HfZrGe2As2 [P4mm] / r2SCAN / lattice parameter a: 3.673 Å / length of lattice vector c: 8.317 Å / mass density: 8.360 g/cm^3 / average nearest-neighbour interatomic distance: 2.704 Å
Ruddlesden-Popper MnSr$_{2}$O$_{4}$ / r2SCAN (remark: not the ground state) / lattice parameter a: 3.795 Å / length of lattice vector c: 12.46 Å / mass density: 5.446 g/cm^3 / average nearest-neighbour interatomic distance: 2.080 Å / smallest first-neighbour distance of strontium: 2.506 Å / first-shell Sr bond distance (max.): 2.687 Å; vs expt.: a = 3.79, c = 12.43 Å (K2MgF4 type)
trigonal Al$_{2}$NP [P3m1, no. 156], biaxial ε$_{∥}$ = -1%, (0001) plane / r2SCAN / lattice parameter a: 3.446 Å / length of lattice vector c: 11.47 Å / mass density: 2.784 g/cm^3 / average nearest-neighbour interatomic distance: 2.035 Å / smallest first-neighbour distance of aluminum: 1.870 Å / first-shell Al bond distance (max.): 2.351 Å
monoclinic MnCd$_{2}$I$_{5}$Cl [Cm, no. 8], +3% axial strain in the [100] direction / r²SCAN+rVV10 / lattice parameter a: 7.348 Å / unit-cell edge length b: 12.36 Å / length of lattice vector c: 6.770 Å / mass density: 5.131 g/cm^3 / average nearest-neighbour interatomic distance: 2.792 Å / smallest first-neighbour distance of cadmium: 2.759 Å